Calculated properties

We ran PBEsol on Al2CoFe5V4 (I4/mmm) and found that its ΔH_mix relative to V2Fe3Al (P4/mmm) and V2Co3Al (P4/mmm) is 1.492 meV/atom, its Voigt-Reuss-Hill Poisson ratio ν_VRH is 0.285, its speed of sound (longitudinal, polycrystalline) is 7.271 km s⁻¹, its S-wave velocity of the polycrystalline material is 3.986 km s⁻¹ and its Θ_D (elastic) is 588.2 K.